Simulation summary

Formula, System, Theory, Remark, "ε(+2/+1) − E_VBM, a-In3GaZn2O8 [eV]"
missing O atom near the interface of amorphous Al2O3 with amorphous In3GaZn2O8, "1.4 Å into the amorphous Al2O3 from interface 2, at a site bonded to 3 Al", TASK, one site in one model; one charge is only metastable; a nearby site is lower; a lower state of another sort isn't counted; includes a wider rearrangement of the stack; not converged with the cell's size; a lower structure may be missing; the same calculation in HSE06 missed its lab check, 2.08
V_In–2H complex near the interface of a-HfO2 on a-In3GaZn2O8, 3.2 Å into the amorphous In3GaZn2O8 from interface 1, DFT-HSE06, one site in one model; the glass itself may hold the carrier; the passivant doesn't stay bonded at the defect; includes a wider rearrangement of the stack; this method missed its lab check, 0.39